First-principles data

Task: estimate the hybrid DFT (HSE06) result for CsKMoOF5 in Imm2, orthorhombic (-2% biaxial strain in the (010) plane).
Answer: calculated bandgap 3.4 eV

Q: What does N12 give for Co7Ni5 in Pmm2, orthorhombic?
A: The calculated bandgap is 0.0 eV.

Q: What does PBEsol+DMFT give for Zr3VS2Se6 in P3m1, trigonal?
A: The calculated bandgap is 0.0 eV.

Task: estimate the HSEsol result for NaLaTi2O6 in P4/mmm, tetragonal (+0.8% uniaxial strain along [110]).
Answer: calculated bandgap 3.4 eV

Task: estimate the WC result for Tl5AuO2Se in P4/mmm, tetragonal (on the lattice of Cs5AuO2Se) (remark: doubtful: the gap is so narrow that the bands may be crossed or inverted).
Answer: calculated bandgap 0.1 eV

Task: estimate the HISS+SOC result for HfZr5GaSb2 in Amm2, orthorhombic (-2% biaxial strain in the (001) plane).
Answer: calculated bandgap 0.0 eV

Q: What does HSE06+D3(BJ) give for AgNbS3 in P21/m?
A: The calculated bandgap is 0.5 eV.

Q: What does B3LYP give for MgCN2 in R-3m, rhombohedral?
A: The calculated bandgap is 5.5 eV.

Q: What does N12-SX give for KNaCeCl6 in Cm, monoclinic?
A: The calculated bandgap is 4.0 eV.

Q: What does r²SCANh give for C20H16Br2 in P-1?
A: The calculated bandgap is 4.1 eV.

Experiment gives SiO2 (amorphous) a band gap of 8.9 eV (approximate).
Q: What does hybrid DFT (HSE06) give for SiO2 in I41/amd, tetragonal?
A: The calculated bandgap is 8.5 eV.

Task: estimate the r²SCAN50 result for NaAlS2 in R3m, rhombohedral (on the lattice of AgAlS2).
Answer: calculated bandgap 6.0 eV

Q: What does hybrid DFT (HSE06) give for ScPt2Zn in Fm-3m, cubic?
A: The calculated bandgap is 0.0 eV.

Task: estimate the DFT-PBEsol result for IrCo4Rh2 in R3m, rhombohedral.
Answer: calculated bandgap 0.0 eV

Task: estimate the r²SCAN+D3(BJ) result for InGa5AsSb5 in P3m1, trigonal (-1.2% uniaxial strain along [0001]).
Answer: calculated bandgap 0.3 eV

Task: estimate the SCAN result for Mg2ZnO3 in P-3m1, trigonal.
Answer: calculated bandgap 3.8 eV